Computed values

VMoC (space group P3m1), (11-20) facet, 4.4 Å thick layer by BEEF-vdW (remark: doubtful: it includes the strain energy of another functional's geometry) => surface energy 3.4 J/m2
AgCuAl3 (space group I4mm), (110) facet, 11.9 Å thick layer by HSE (remark: doubtful: it includes the strain energy of another functional's geometry) => surface energy 1.1 J/m2
Y6NiBr10 (space group P-1), (010) facet, 8.1 Å thick layer by r²SCAN => surface energy 0.1 J/m2
ScAuIn (space group P-6m2), (11-20) surface, 7.0 Å film by MACE-MPA-0 (machine-learned potential) => surface energy 1.0 J/m2
Na2SrCoO4 (space group I-4), (100) facet, 5.7 Å thick layer by r2SCAN+rVV10 (remark: doubtful: it includes the strain energy of another functional's geometry) => surface energy 0.9 J/m2
HfSnS2 (space group R-3m), (10-10) surface, 10.0 Å film by r²SCAN => surface energy 0.9 J/m2
Cu5In (space group Cmmm), (100) facet, 7.6 Å thick layer by HSE (remark: doubtful: it includes the strain energy of another functional's geometry) => surface energy 1.2 J/m2
monoclinic ZrO2 (space group P21/c), (001) surface, 7.8 Å film by r²SCAN (remark: doubtful: it includes the strain energy of another functional's geometry) => surface energy 1.5 J/m2; vs experimental value: ZrO2 (monoclinic, P21/c): mean surface energy 1.9 J/m² (surface enthalpy, derived from experimental data)
Ni3Sb (space group I4/mmm), (100) surface, 3.7 Å film by r²SCAN => surface energy 1.7 J/m2
K2CuNbS4 (space group Fddd), (100) surface, 6.9 Å film by SG4 (remark: doubtful: it includes the strain energy of another functional's geometry) => surface energy 1.0 J/m2
Nb2MoCo (space group Fm-3m), (110) facet, 8.8 Å thick layer by LDA (remark: doubtful: it includes the strain energy of another functional's geometry) => surface energy 2.8 J/m2
ordered RuGe0.5Sn0.5 (space group P4/mmm), (110) facet, 8.7 Å thick layer by optB88-vdW => surface energy 1.1 J/m2
Ba3Mg4La (space group P4/mmm), (110) facet, 8.8 Å thick layer by PET-OMAD-S (machine-learned potential) => surface energy 0.4 J/m2
AgAl (space group Pmmn), (001) facet, 4.7 Å thick layer by GGA-PBEsol => surface energy 1.4 J/m2
PtNi5Al6 (space group Cmmm), (010) facet, 6.2 Å thick layer by r2SCAN+rVV10 => surface energy 2.0 J/m2
FePt4Pd (space group P4/mmm), (110) facet, 3.9 Å thick layer by HISS (remark: doubtful: it includes the strain energy of another functional's geometry) => surface energy 2.0 J/m2
Hf2NiCu3Al2 (space group P3m1), (11-20) facet, 10.4 Å thick layer by GGA-PBEsol => surface energy 2.1 J/m2
Cd5S4Se (space group I-4), (100) surface, 18.6 Å film by HISS+SOC (remark: doubtful: it includes the strain energy of another functional's geometry) => surface energy 0.8 J/m2
Ra2PbTeO6 (space group Fm-3m), (110) facet, 9.2 Å thick layer by r²SCAN => surface energy 0.8 J/m2
Ir2PdNi (space group R-3m), (11-20) surface, 6.7 Å film by GGA-PBEsol => surface energy 2.8 J/m2
FeCo3Pd2 (space group P-3m1), (10-10) facet, 9.0 Å thick layer by EAM (force field) => surface energy 1.8 J/m2
Pb3SnSe4 (space group C2/m), (010) facet, 8.6 Å thick layer by PET-MAD-S 1.6 (machine-learned potential) => surface energy 0.3 J/m2
La2InGa (space group Fm-3m), (110) surface, 13.5 Å film by HSE (remark: doubtful: it includes the strain energy of another functional's geometry) => surface energy 0.9 J/m2
Mg2Sc2Zr (space group I4/mmm), (001) facet, 11.0 Å thick layer by PET-OMAD-S (machine-learned potential) => surface energy 0.7 J/m2
ordered CoGa0.5Al0.5 (space group Fm-3m), (110) facet, 10.0 Å thick layer by MACE-MPA-0 (machine-learned potential) => surface energy 1.8 J/m2
Pd2Te3 (space group R-3m), (10-11) facet, 14.3 Å thick layer by r²SCAN => surface energy 0.6 J/m2
Pd2AgSb (space group Fm-3m), (110) facet, 4.6 Å thick layer by AM05 (remark: doubtful: it includes the strain energy of another functional's geometry) => surface energy 1.0 J/m2
Mg6Sn5Bi (space group Immm), (001) facet, 7.2 Å thick layer by HSE (remark: doubtful: it includes the strain energy of another functional's geometry) => surface energy 0.5 J/m2
ordered CdSe0.8Te0.2 (space group I-4), (100) facet, 9.7 Å thick layer by LDA (remark: doubtful: it includes the strain energy of another functional's geometry) => surface energy 0.7 J/m2
Ir3Co4Pt (space group P4mm), (110) facet, 9.3 Å thick layer by HSE (remark: doubtful: it includes the strain energy of another functional's geometry) => surface energy 2.3 J/m2
KSbF6 (space group Fm-3m), (001) facet, 9.0 Å thick layer by GGA-PBEsol => surface energy 0.1 J/m2
Sc4Rh5In (space group P4/mmm), (101) surface, 12.6 Å film by MACE-MPA-0 (machine-learned potential) => surface energy 1.8 J/m2